Simulation summary

Crystal	Space group	Functional	Drude plasma frequency [eV]	⟨v_F²⟩^(1/2) [×10⁶ m/s]	Electronic density of states N(EF) for both spin directions [per eV per atom]	λep	Transport EPC parameter	Median phonon energy weighted by α_tr²F(ω)/ω [meV]
CoNiSi4	No. 166	r2SCAN	5.8	0.99	0.17	0.22	0.21	36